Simulation summary

## β-Si3N4(0001) with 6.0 NH2 and 6.0 NH per nm², etch step (*N)2SiF2 + HF(g) + NH3(g) → (*N)SiF3 + *NH + NH3(g) (HF breaking the Si-N back bond, with NH3 as the proton's relay; once the site has reacted with 1 HF; the site also has a dative bond to *NH2), 1.50 nm² cell
RPBE//r2SCAN+rVV10 results
remark: not checked against measurements
co-adsorption energy of both molecules before reaction (negative if bound): -0.80 eV
reaction energy (from the separated reactants to the separated products): 0.36 eV
reaction energy (from the separated reactants to the adsorbed products, before desorption): 0.30 eV

## Ge(100)-(2×1), with one H on each dimer atom, etch step (*Ge)2(*GeH)Ge(OH) + H2O(g) + NH3(g) → (*Ge)(*GeH)Ge(OH)2 + *GeH + NH3(g) (H2O breaking the Ge-Ge back bond, with NH3 as the proton's relay), 1.28 nm² cell
HSE06-D3(BJ)//r2SCAN+rVV10 with a ωB97M-V cluster correction results
remark: not checked against measurements
co-adsorption energy of both molecules before reaction (negative if bound): -0.98 eV
reaction energy (from the separated reactants to the separated products): 0.45 eV
reaction energy (from the separated reactants to the adsorbed products, before desorption): 0.03 eV
desorption energy of the gaseous product: 0.42 eV

## geminal-silanol-terminated α-quartz SiO2(0001) (9.7 OH nm⁻²), etch step (*O)Si(OH)3 + H2O(g) + H2O(g) → *OH + H2O(g) + Si(OH)4(g) (H2O breaking the last Si-O back bond, with a second H2O as the proton's relay; once the site has reacted with 1 H2O), computational cell spanning 1.44 nm² in the surface plane
RPBE//r2SCAN+rVV10 results
remark: not checked against measurements
co-adsorption energy of both molecules before reaction (negative if bound): -0.62 eV

## AlN(10-10) surface with one OH on every surface Al atom and one H on every surface N atom, etch step *Al + *OH + HF(g) + NH3(g) → *Al-F + H2O(g) + NH3(g) (HF turning OH into H2O, with NH3 as the proton's relay), computational cell spanning 0.93 nm² in the surface plane
rev-vdW-DF2//r2SCAN+rVV10 results
remark: not checked against measurements; the surface is metastable, as it has a lower form
co-adsorption energy of both molecules before reaction (negative if bound): -1.25 eV
reaction energy (from the separated reactants to the separated products): -0.40 eV
reaction energy (from the separated reactants to the adsorbed products, before desorption): -1.43 eV
desorption energy of both gaseous products: 1.03 eV